Compound & Method & Remark & Distance to the nearest Al atom (at the easiest hop's saddle) [Å] & Height above the clean surface's outermost atom (at the easiest hop's saddle) [Å] & Magnitude of its Hirshfeld spin moment (at the easiest hop's saddle) [μB] \\
\hline
Al adatom (single) on Al(111), top layer Al_3Zn in composition & r²SCAN+rVV10 & the added element's arrangement is assumed & 2.59 & 2.00 & 0.00 \\
individual Al adatom on top of the second pseudomorphic Al layer on Ru(0001) & r²SCAN+rVV10 & the added element's arrangement is assumed & 2.70 & 2.20 & 0.00 \\